First-principles data

As₄GeSTe₆ (P-3m1) by r2SCAN+rVV10 => E_form -0.02 eV/atom
AuCuNi₈Sn₂ (P3m1) by DFT-HSE06 (remark: doubtful: it includes the strain energy of another functional's geometry) => E_form 0.03 eV/atom
Co₂RhSc₃ (I4/mmm), I4/mmm atomic arrangement with 56% mixed pairs by DFT-r2SCAN (remark: doubtful: it includes the strain energy of another functional's geometry) => E_form -0.56 eV/atom
Ca₂Pd₂Zn (Immm) by DFT-HSE06 => E_form -0.77 eV/atom